First-principles data

| Crystal | System | Theory | Remark | Proportion of the CBM wavefunction residing on Mn [%] | CBM spin splitting (minority − majority) [eV] |
|---|---|---|---|---|---|
| bulk InP (F-43m) in which 3.12% of the indium sites are occupied by manganese (impurity density 6.1×10²⁰ cm⁻³) | q = 0 dopants in a periodic supercell, undoped-host r2SCAN+rVV10 lattice parameters, -43m site symmetry, scalar-relativistic | r²SCAN | not checked against measurements | 0.4 | 0.012 |